r2SCAN meta-GGA run on Zn3Hg3SeTe5 [Pmm2, no. 25] finished: average volume per atom = 30.8 Å³ per atom
PET-OMat-S (machine-learned potential) run on ZnPbAs2 [I-42d, no. 122] finished: average volume per atom = 27.7 Å³ per atom
r2SCAN meta-GGA run on LT-ZrMo2O8 finished: longest Zr bond length in the first coordination shell = 2.115 Å
DFT-LDA run on CsCl-type PdIn finished: average volume per atom = 16.6 Å³ per atom